DFT results

We ran rev-vdW-DF2 on RuO(C2H5)F3/Ru(0001) (remark: this method missed its lab check) and found that its E_form (ref. Ru(s), CH4(g), HF(g), H2O(g), H2(g)) is 0.99 eV.
When anatase TiO2 with 4 F for O and 1 Ti vacancy in 16 formula units (lowest arrangement found, stress-free, space group C2, the ideal anatase cell's axes a ≤ b, single domain at 0 K and fixed strain) is calculated with DFT-LDA (remark: the same calculation in r2SCAN+rVV10 missed its lab check), the b-axis large-signal dielectric constant κ for a ±1 MV/cm field swing is 49.8, the field-induced polarization at 1 MV/cm along the b axis, for the stiffer field polarity is 4.28 μC/cm2, the ESD at 1 MV/cm along b (stiffer bias polarity) is 2.12 J/cm³, the ΔPb from 0 to 1 MV/cm (E ∥ b, softer sense) is 4.36 μC/cm2 and the energy-storage density W at E = 1 MV/cm (E ∥ b, softer polarity) is 2.17 J/cm³.